orthorhombic ZrCa2S4 [Cmmm] by r2SCAN -> formation energy -2.19 eV per atom
Cs3GdO3 [P-1] by r2SCAN -> formation energy -2.06 eV per atom
cubic CaBaLi2H6 [Fm-3m] by r2SCAN -> formation energy -0.57 eV per atom
Na4BaO3 [C2/m] by r2SCAN -> formation energy -1.67 eV per atom
hexagonal Ru3HoB2 [P6/mmm] by r2SCAN -> formation energy -0.52 eV per atom
CrIr3 [Pm-3m], no spin by PBE -> formation energy -0.18 eV per atom
tetragonal Ir4LiRbB4 [P4/mmm] by PBE -> formation energy -0.28 eV per atom
hexagonal Au4BaCs [P6/mmm] by r2SCAN -> formation energy -0.57 eV per atom
tetragonal ZnPt2Ba2I2 [I4/mmm] by r2SCAN+rVV10 -> formation energy -1.17 eV per atom
orthorhombic Bi2CsF7 [Immm] by r2SCAN -> formation energy -2.70 eV per atom
trigonal ZnCd2Cl6 [P-31m] by r2SCAN+D4 -> formation energy -1.35 eV per atom
orthorhombic Ga5ZnLa3Sr [Amm2] by r2SCAN -> formation energy -0.64 eV per atom
hexagonal TaCaB4 [P6/mmm] by r2SCAN -> formation energy -0.59 eV per atom
FeTiTe [F-43m] by r2SCAN+rVV10 -> formation energy -0.44 eV per atom
TiNb3WSb4 [Cm] by PBE -> formation energy -0.23 eV per atom
trigonal V2TlCs3O6F2 [P-3m1] by r2SCAN -> formation energy -2.51 eV per atom
Li2AuSn [F-43m] by PBE -> formation energy -0.53 eV per atom
rhombohedral ReTaO6 [R3] by r2SCAN+rVV10 -> formation energy -2.28 eV per atom
NaYTe2 [R-3m] by r2SCAN+rVV10 -> formation energy -1.58 eV per atom
tetragonal TaBO4 [I41/amd] by r2SCAN -> formation energy -2.93 eV per atom
hexagonal BeZrSi [P63/mmc] by r2SCAN+rVV10 -> formation energy -0.80 eV per atom
Nb2CS2 [R-3m] by r2SCAN+rVV10 -> formation energy -1.02 eV per atom
Lu2MgSe4 [Fd-3m] by r2SCAN+rVV10 -> formation energy -1.92 eV per atom
monoclinic AlNaGeO4 [Pc] by r2SCAN -> formation energy -2.42 eV per atom